Computed values

At the mBEEF level, triclinic HfSe₈Ta₂Ti in P-1, #2 (remark: doubtful: it includes the strain energy of another functional's geometry) shows a formation energy of -0.96 eV/atom.

At the rVV10 level, monoclinic GeSSe₇Sn₃ in Cm, #8 shows a formation energy of -0.26 eV/atom.

According to SevenNet-l3i5+D3(BJ) (machine-learned potential), orthorhombic ordered In₀.₅Ga₀.₅Se in Imm2, #44 has a formation energy of -0.51 eV/atom.

At the GGA-PBEsol level, monoclinic Bi₂Cl₂MgMnS₄ in C2/m, #12 (remark: not the ground state) shows a formation energy of -0.87 eV/atom.

At the LDA level, monoclinic Pd₃PtSi₄ in Pm, #6 (remark: doubtful: it includes the strain energy of another functional's geometry) shows a formation energy of -0.64 eV/atom.

At the r2SCAN+SOC level, orthorhombic IrRu₄Sc₆ in Imm2, #44 shows a formation energy of -0.62 eV/atom.

At the MS-PBEl level, tetragonal GeRu₂SiZr in I4mm, #107 shows a formation energy of -0.66 eV/atom.

At the HSE06 level, Ti2MoGe2Si4 in C222 (remark: doubtful: it includes the strain energy of another functional's geometry) shows a formation energy of -0.48 eV/atom.

At the SevenNet-0 (machine-learned potential) level, tetragonal ClPS₂Zn₄ in I4/mmm, #139 shows a formation energy of -0.42 eV/atom.

According to LDA, Cs4Li3AgTi2Te8 in C2 (remark: doubtful: it includes the strain energy of another functional's geometry) has a formation energy of -0.94 eV/atom.

According to SevenNet-l3i5 (machine-learned potential), monoclinic O₄RhSb in P2₁/c, #14 has a formation energy of -1.08 eV/atom.

According to HSE06, Cs2MoOCl5 in I4mm has a formation energy of -1.74 eV/atom.